DFT results

La$_{2}$Au$_{6}$Al (P$\bar{3}$m1) by MACE-MPA-0 (machine-learned potential) → C44 20.17 GPa, VRH Poisson's ratio 0.414, polycrystalline P-wave velocity 2.857 km s⁻¹, shear sound speed (polycrystalline) 1.095 km s⁻¹, elastic-constant Debye temperature T$_{D}$ 131.5 K
Ti4TaC5 (I4/m), on the lattice of Zr4TaC5 by PET-OMAD-S (machine-learned potential) → C44 121.8 GPa, VRH Poisson's ratio 0.169, polycrystalline P-wave velocity 6.581 km s⁻¹, shear sound speed (polycrystalline) 4.152 km s⁻¹, elastic-constant Debye temperature T$_{D}$ 589.5 K
PoCl$_{2}$ (P4/mmm), started as P4/mmm by LDA → C44 -2.18 GPa
MnGe$_{3}$Te$_{4}$ (R$\bar{3}$m) by MACE-MPA-0 (machine-learned potential) → C44 41.20 GPa, VRH Poisson's ratio 0.269, polycrystalline P-wave velocity 3.728 km s⁻¹, shear sound speed (polycrystalline) 2.097 km s⁻¹, elastic-constant Debye temperature T$_{D}$ 232.8 K
CoNi$_{5}$Ti (I4mm) by EAM (force field) → C44 97.14 GPa, VRH Poisson's ratio 0.324, polycrystalline P-wave velocity 5.204 km s⁻¹, shear sound speed (polycrystalline) 2.654 km s⁻¹, elastic-constant Debye temperature T$_{D}$ 389.0 K
Pb$_{4}$ZnSeTe$_{4}$ (I4/mmm) by GFN1-xTB (tight binding) → C44 12.39 GPa, VRH Poisson's ratio 0.327, polycrystalline P-wave velocity 3.820 km s⁻¹, shear sound speed (polycrystalline) 1.937 km s⁻¹, elastic-constant Debye temperature T$_{D}$ 210.7 K
Ni$_{8}$Mg (I4/mmm), on the lattice of Ni8Al by MACE-MPA-0 (machine-learned potential) → C44 124.0 GPa, VRH Poisson's ratio 0.313, polycrystalline P-wave velocity 6.017 km s⁻¹, shear sound speed (polycrystalline) 3.140 km s⁻¹, elastic-constant Debye temperature T$_{D}$ 469.2 K
CsTaH6 (R-3) by PET-MAD-S 1.6 (machine-learned potential) (remark: doubtful) → C44 16.69 GPa, VRH Poisson's ratio 0.078, polycrystalline P-wave velocity 2.939 km s⁻¹, shear sound speed (polycrystalline) 1.989 km s⁻¹, elastic-constant Debye temperature T$_{D}$ 216.9 K
MnFe$_{3}$Al$_{4}$ (P4/mmm) by PBEsol → C44 147.4 GPa, VRH Poisson's ratio 0.252, polycrystalline P-wave velocity 7.401 km s⁻¹, shear sound speed (polycrystalline) 4.263 km s⁻¹, elastic-constant Debye temperature T$_{D}$ 619.6 K
MgGeAs2 (I-42d), at 0.5 GPa by PET-OMAD-S (machine-learned potential) → C44 32.82 GPa, VRH Poisson's ratio 0.312, polycrystalline P-wave velocity 4.626 km s⁻¹, shear sound speed (polycrystalline) 2.417 km s⁻¹, elastic-constant Debye temperature T$_{D}$ 277.5 K
MoPd$_{3}$ (R$\bar{3}$m) by MACE-MPA-0 (machine-learned potential) → C44 59.69 GPa, VRH Poisson's ratio 0.340, polycrystalline P-wave velocity 4.866 km s⁻¹, shear sound speed (polycrystalline) 2.394 km s⁻¹, elastic-constant Debye temperature T$_{D}$ 322.0 K
LaZrPt$_{2}$Ge$_{2}$ (P$\bar{3}$m1) by MACE-MPA-0 (machine-learned potential) → C44 37.76 GPa, VRH Poisson's ratio 0.323, polycrystalline P-wave velocity 3.957 km s⁻¹, shear sound speed (polycrystalline) 2.024 km s⁻¹, elastic-constant Debye temperature T$_{D}$ 246.3 K
NaSrLaBr$_{6}$ (P3) by PET-MAD-S 1.6 (machine-learned potential) → C44 21.69 GPa, VRH Poisson's ratio 0.297, polycrystalline P-wave velocity 3.488 km s⁻¹, shear sound speed (polycrystalline) 1.876 km s⁻¹, elastic-constant Debye temperature T$_{D}$ 202.3 K
ZrTi$_{2}$Pt$_{3}$Si$_{3}$ (P3m1) by PET-OMat-S+D3(BJ) (machine-learned potential) → C44 64.17 GPa, VRH Poisson's ratio 0.318, polycrystalline P-wave velocity 5.398 km s⁻¹, shear sound speed (polycrystalline) 2.789 km s⁻¹, elastic-constant Debye temperature T$_{D}$ 360.0 K
Cs$_{2}$ScCl$_{5}$ (P4/mmm) by PET-OMAD-S (machine-learned potential) → C44 6.04 GPa, VRH Poisson's ratio 0.251, polycrystalline P-wave velocity 2.677 km s⁻¹, shear sound speed (polycrystalline) 1.544 km s⁻¹, elastic-constant Debye temperature T$_{D}$ 157.5 K
Ce$_{2}$AgAuSn$_{2}$ (P3m1) by MACE-MPA-0 (machine-learned potential) → C44 49.90 GPa, VRH Poisson's ratio 0.256, polycrystalline P-wave velocity 3.604 km s⁻¹, shear sound speed (polycrystalline) 2.063 km s⁻¹, elastic-constant Debye temperature T$_{D}$ 232.6 K